DFT results

[r²SCAN] TiAlO3 (Pnma), +1.5% uniaxial strain along [010]: longest Ti–neighbour distance in the first coordination sphere = 2.265 Å, mean lateral strain ε_lat = -0.397 %